First-principles data

With r²SCAN+D4, we obtain for CF4 [C2/c, no. 15] an E_latt of 21.1 kJ mol⁻¹.

Calculations on L21-Ni2TiAl with r2SCAN meta-GGA yield an average volume per atom of 12.5 Å³ per atom.

With r²SCAN+U, we obtain for Ti2V4O9 [P-1] a net magnetic moment μ of 0.00 μ_B/atom.

Calculations on V5Si3N [P6_3/mcm, no. 193] (temperature: 300) with r2SCAN meta-GGA yield a four-phonon scattering fraction for heat-carrying modes at 300 K from the Boltzmann transport equation with r2SCAN of 4.0 % and a cutoff MFP giving half of the total lattice thermal conductivity at 300 K by the BTE with the r2SCAN meta-GGA of 56.7 nm.

With HSEsol, we obtain for CuAlTe2 [I-42d] a calculated lowest direct bandgap of 2.24 eV, a calculated SOC-corrected band gap of 2.02 eV, a D_calc of 5.35 g/cc and an E_compound − E_competing phases of -70 meV per atom. As measured, CuAlTe2 (I-42d) has a band gap of 2.06 eV (chalcopyrite, 300 K), a band gap of 2.06 eV and a density of 5.5 g/cm³ (chalcopyrite).

Calculations on W2Si [I4/mcm] with r2SCAN meta-GGA yield a D_calc of 15.20 g/cc, an E_compound − E_competing phases of 21 meV per atom, an E_coh per atom of 7.00 eV atom⁻¹ and a D(E_F) of 0.54 per eV per atom.

Calculations on TbFe2Al [P-3m1, no. 164] with r2SCAN meta-GGA yield a D_calc of 7.33 g/cc, an E_compound − E_competing phases of 65 meV per atom and a D(E_F) of 0.60 per eV per atom.

Calculations on Nb4GaC2 [Cmcm, no. 63] with r2SCAN meta-GGA yield an average volume per atom of 13.9 Å³ per atom.

Calculations on ZrSe5 [Cmcm, no. 63] with r²SCAN+rVV10 yield a heat of formation of -0.79 eV atom⁻¹.

With r2SCAN meta-GGA, we obtain for ZrTi2H4 [I4_1/a, no. 88] an average volume per atom of 9.2 Å³ per atom.

Calculations on Ba3Y2O6 [I4/mmm, no. 139] with r2SCAN meta-GGA yield a bulk elastic modulus of 91 GPa.

Calculations on LaGaTe2 [R-3m] with r²SCAN+rVV10 yield a calculated VBM–CBM gap of 0.58 eV.